beta-Si3N4 in P63/m, Pd-on-Si substitution, charge 0, spin 1, about C1 symmetry, nucleus: Si with 4 N at 1.68 to 1.74 Å, 3.07 Å from the atom with the most spin by hybrid DFT (HSE06) (remark: the ground state is unsure) => spin-up minus spin-down electron count in the atom's Voronoi cell 0.011 electrons, s-orbital spin population in the atom's PAW sphere -0.001 electrons, d-projected spin magnetization within the atom's PAW sphere 0.007 electrons
A-La2O3, Zr-on-La substitution complexed with an O-site vacancy, charge 0, spin 1/2, on the O site with 4 La at a mean 2.39 Å, about Cs symmetry, nucleus: La with 6 O at 2.37 to 2.78 Å, 3.51 Å from the atom with the most spin, mean of 2 alike by DD-PBE0 on HSE06 geometries (remark: this charge is never the stable one) => spin-up minus spin-down electron count in the atom's Voronoi cell 0.118 electrons
TS of the gas-phase protonolysis SiH3N(CH3)2 + CH3SH → SiH2(N(CH3)2)(SCH3) + H2, singlet path by ωB97X-D3(BJ) => Si···H separation in the bond undergoing cleavage 1.77 angstrom, Mayer bond order of the breaking Si–H bond 0.40, H···S separation in the bond undergoing cleavage 1.74 angstrom, Mayer bond order of the breaking H–S bond 0.33, r(Si–S) for the bond being formed 2.45 angstrom, Si–S Mayer bond order (forming bond) 0.64
B1 MgO, Au-on-Mg substitution, net spin 2 μB at charge +1 and 1 μB at charge 0 by HSE06 + one-dimensional multiphonon theory (remark: the spin is unsure; the carrier changes its orbital on the way; from an extrapolated curve; other routes probably dominate; such values missed their lab check badly, and real capture can be far faster) => electron trapping cross-section at 300 K, direct multiphonon mechanism, trap charge +1 before capture 1.9e-23 cm², electron trapping cross-section at 150 K, direct multiphonon mechanism, trap charge +1 before capture 5.9e-24 cm², electron trapping cross-section at 450 K, direct multiphonon mechanism, trap charge +1 before capture 1.9e-22 cm², nonradiative electron capture coefficient at 300 K, direct multiphonon emission, for a center initially in charge state +1 3.7e-16 cm³/s, thermal activation energy of σn near 300 K, electron capture at q = +1 0.11 eV
TiAl3 in I4/mmm, freestanding 1.83-nm-thick (112)-oriented thin film, D022 structure, 8 atomic layers by RPBE on rescaled r2SCAN geometries (remark: this method missed its lab check on elements' work functions) => work function 4.01 eV
the gas-phase abstraction Ti(CH3)2Cp2 + NH2 → Ti(CH2)(CH3)Cp2 + NH3 by transition-state theory with Eckart tunneling on ωB97M-V//ωB97X-D3(BJ) (remark: not checked against measurements) => log10(k∞/cm³ molecule⁻¹ s⁻¹) at 100 °C -15.5, log10(k∞/cm³ molecule⁻¹ s⁻¹) at 200 °C -15.1, log10(k∞/cm³ molecule⁻¹ s⁻¹) at 300 °C -14.8, log10(k∞/cm³ molecule⁻¹ s⁻¹) at 400 °C -14.5
NiGe in Pnma, MnP-type structure, axes b < a < c, in tension along [100], other stresses relaxed by DFT (r2SCAN) => volume strain εV in tension at ε = 26.2% 2.6 %, volume strain εV in tension at ε = 27.5% 2.3 %
elementary step Ni(CH2CHCH2)2(ads) → Ni(CH2CHCH2)(CH2CCH2)(ads) + H(ads) on SiCl-precovered (8.6 nm⁻²) δ-Ni2Si(100) with Ni termination, indexed in the b < a < c setting, 1.05 nm² cell by rev-vdW-DF2 (remark: this method puts whole depositions too far uphill; the surface itself rearranges; the layer rearranges into a lower form than its reference; an adsorbed state may be short-lived; the layer has a lower arrangement that the search missed) => reaction energy with each species adsorbed separately 1.48 eV
Si(111) surface with all other sites capped by H, band of the rock of SiH3 bonded to Si (2 modes per cell) at the reacting site after the step Si2H6(g) → Si2H5* + H* (at two neighbouring top atoms (bare Si and bare Si)), 1.2 nm² cell by r2SCAN+rVV10 (remark: the product may have lower forms) => ω_harm (lowest mode of the band) 501 1/cm, harmonic wavenumber of the highest mode in the band 518 1/cm, harmonic vibrational frequency for an electric field normal to the surface 501 1/cm, harmonic frequency for in-plane polarization 512 1/cm
anatase TiO2(001) surface hydroxylated with 4.7 singly coordinated (terminal) OH per nm², reaction OH* + HCOOH → O2CH* + H2O (surface group's replacement), 1.28 nm² cell by r2SCAN+rVV10 (remark: not checked against measurements) => adsorption energy before reaction, E(adsorbed) − E(separated) -0.89 eV, E(separated products) − E(separated reactants) -0.03 eV, reaction energy from separated reactants to adsorbed products, before desorption -0.71 eV, desorption energy of the gas-phase product 0.68 eV
ZnGaInO4 in P2/m, N-on-O substitution complexed with a Si-on-Ga substitution, with its cations ordered, on the O site with 2 Ga + 2 Zn neighbours at a mean 2.03 Å, net spin 1 μB at charge +1 and 0 μB at charge 0 by HSE06 + one-dimensional multiphonon theory (remark: such values missed their lab check badly, and real capture can be far faster) => electron trapping cross-section at 300 K, direct multiphonon mechanism, trap charge +1 before capture 1.3e-14 cm², electron trapping cross-section at 150 K, direct multiphonon mechanism, trap charge +1 before capture 2.3e-14 cm², electron trapping cross-section at 450 K, direct multiphonon mechanism, trap charge +1 before capture 8.3e-15 cm², nonradiative electron capture coefficient at 300 K, direct multiphonon emission, for a center initially in charge state +1 2.9e-07 cm³/s, thermal activation energy of σn near 300 K, electron capture at q = +1 -0.03 eV, σp(T = 300 K) for direct multiphonon capture of a hole at a defect of charge 0 6.8e-15 cm²
gas-phase dissociative ionization e⁻ + C5Me5H → C5Me5⁺ + H + 2 e⁻, parent molecule: pentamethylcyclopentadiene by CCSD(T)//ωB97X-D3(BJ) => thermochemical onset at 0 K 10.36 eV
tetragonal SrTiO3 in I4/mcm, Cd on Ti's site, net spin 1 μB at charge -1 and 0 μB at charge -2 by hybrid DFT (HSE06) (remark: one charge is never the lowest (negative U); depends on the cell's size; may include a distortion of the host itself; such values missed their lab check) => effective harmonic phonon energy of the q = -1 potential energy curve in the -1/-2 configuration coordinate diagram 20 meV, relaxation energy in charge state -2, from the equilibrium geometry of charge state -1 1.54 eV, electron–phonon coupling strength (Huang–Rhys factor) in charge state -2, from the geometry of charge state -1 63, effective harmonic phonon energy of the q = -2 potential energy curve in the -1/-2 configuration coordinate diagram 21 meV, PL FWHM (0 K, electron capture, initial charge -1) 0.53 eV
tetragonal (P42/nmc) ZrO2 with Ca on 6.25% of the cation sites and Ta on 12.5% of the cation sites, stress-free, one quasi-random Zr26Ta4Ca2O64 cell by HSE06 on r2SCAN+rVV10 geometries (remark: not checked against measurements) => HOMO energy relative to the polar Pca2_1 phase, anion-aligned -0.09 eV, ΔE_CBM vs polar Pca21 phase (anion alignment) 0.02 eV
elementary step Ta(CH3)3(NH2)Cl2* → Ta(CH3)3(NH)Cl2* + H* on the N-terminated (10-11) surface of ε-phase TaN by r2SCAN+rVV10//rev-vdW-DF2 (remark: this method puts whole depositions too far uphill; a bond is so stretched that an adsorbate may be little more than its pieces; a pose with a barely broken bond is lower) => reaction energy with each species adsorbed separately -1.39 eV
rhombohedral AlLaO3, migration of the Ca interstitial, path: the lowest for long-range travel along one line, charge +2 by DFT (r2SCAN) (remark: rough, as the host's stress is far from linear; a rival form or path lies close; an unconfirmed saddle; not checked against measurements) => migration energy Em at ΔV/V0 = -1.5% (hydrostatic) 1.477 eV, migration energy Em at ΔV/V0 = +1.5% (hydrostatic) 1.352 eV, diffusion barrier at +2% equibiaxial strain in the (001) plane 0.957 eV, activation energy for migration in the most favorable orientation, uniaxially stressed along [100] to -1% strain 1.488 eV, activation energy for migration in the most favorable orientation, uniaxially stressed along [100] to +1% strain 1.247 eV
monoclinic HfO2(-111) bearing 2.3 terminal OH, 2.3 bridging OH and 2.3 H2O per nm² (hydroxylated), reaction O-H* + BCl3 → O-BCl2* + HCl (first ligand exchange), 1.31 nm² cell by transition-state theory on RPBE//r2SCAN+rVV10 (remark: r2SCAN+rVV10 missed its lab check on barriers; a lower path may exist; other bonds change too) => log10(k/s⁻¹) from the adsorbed state at 100 °C 2.7, log10(k/s⁻¹) from the adsorbed state at 200 °C 5.0, log10(k/s⁻¹) from the adsorbed state at 300 °C 6.5, log10(k/s⁻¹) from the adsorbed state at 400 °C 7.5
dangling bond on a germanium atom with two Ge and one O nearest neighbors, in the vicinity of the Al2O3/Ge(001) interface, 0.9 Å into the Ge from interface 1, the upper (001) face of Ge against Al2O3, total charge 0, reaction: Ge• + HCl → Ge-Cl + H by r2SCAN+rVV10 + transition-state theory with a kT/h prefactor (remark: one path at one site in one model; the released atom ends up bonded, not free; not checked against measurements) => log10(kf/s⁻¹) with zero-point energy correction at 125 °C 10.7, log10(kf/s⁻¹) with zero-point energy correction at 400 °C 11.8
Al3Pt2 in P-3m1 by RPBE on rescaled r2SCAN geometries (remark: not checked against measurements) => bulk Sharvin conductance per unit area in the [01-1-1] direction at 300 K 0.434 ×10¹⁵ S/m²
α-cristobalite SiO2(101) with a single-silanol surface concentration of 4.9 × 10¹⁴ cm⁻², reaction O-Zr(NEtMe)3* + H → O-Zr(NEtMe)2(NMeCHMe)* + H2 (hydrogen abstraction by a radical; following O-H* + Zr(NEtMe)4 → O-Zr(NEtMe)3* + HNEtMe; the grafted Zr is bonded to one O and one OH of the surface), 1.63 nm² cell by HSE06-D3(BJ)//r2SCAN+rVV10 => calculated band gap of the thin slab before the reaction step (surface states included) 4.36 eV, highest occupied level of the slab relative to the vacuum level before the reaction -5.38 eV, slab LUMO energy relative to vacuum before the reaction step -1.03 eV, calculated energy gap of the reacted thin slab including surface states once any gaseous product has left 2.14 eV, energy of the slab's highest occupied state with respect to vacuum after reaction and desorption of any gaseous byproduct -3.48 eV, vacuum-aligned lowest empty level of the slab after reaction and purge of any gaseous product -1.33 eV
the gas-phase dissociation Zr(NMe2)3(OSiH3) → Zr(NMe2)2(OSiH3) + NMe2 by B2GP-PLYP-D3(BJ)//ωB97X-D3(BJ) (remark: not checked against measurements) => bond dissociation energy at 0 K 3.89 eV
the aqueous cleavage of the Zr-O bond of Zr(OH)3-OZr(OH)3 (a cluster model of ZrO2) by H3PO4, 3 further explicit waters, etchant at 1 mol/L, a path on which the metal first binds the new group by ωB97M-V/SMD//B3LYP-D4 (remark: this method missed its lab check; the change with temperature is unreliable; the metal has fewer neighbors than in many solids, so may react far more easily than its film; the metal may hold too few waters; ωB97M-V's barriers on metals are below measured ones; forms with a further bridge, which can be much lower, were left out) => overall free-energy barrier ΔG‡ (80 °C, largest climb from the reactants or any earlier minimum, even an off-pathway one) 54.6 kJ mol⁻¹, log10(k_Eyring/s⁻¹) per bond at 80 °C with 1 mol/L etchant 4.8, overall free-energy barrier ΔG‡ (160 °C, largest climb from the reactants or any earlier minimum, even an off-pathway one) 54.7 kJ mol⁻¹, log10(k_Eyring/s⁻¹) per bond at 160 °C with 1 mol/L etchant 6.4
bilayer of MoSSe (Se-Mo-S from the bottom) on MoSSe (S-Mo-Se from the bottom) with its upper layer shifted 5/12 of the cell's long diagonal from AbA AbA stacking, at +4% biaxial strain, sites lettered from the bottom, anions in capitals, AbA BcB is at 1/3 by r2SCAN+rVV10 (remark: not checked against measurements) => total energy referenced to the AbA BcB-stacked structure 9.17 meV per unit cell, distance from the top atomic plane of the lower layer to the bottom atomic plane of the upper layer 3.302 angstrom, dipole potential step (upper vacuum relative to lower vacuum) -31.4 mV
Pt at the coincidence interface of Cu(111) with Ta-terminated WC-type TaN(0001), one solute atom per 0.66 nm², matched at 4:3 surface cells, rotated by 30°, TaN strained by -0.6% and -0.6% by DFT (PBEsol) (remark: the same calculation in r2SCAN missed its lab check; an idealized interface, with no sites tried inside the TaN; the conductor would break within itself first) => free-surface minus interface segregation energy per solute atom (Rice-Wang, negative = embrittling), with the solute on the TaN fracture surface -0.34 eV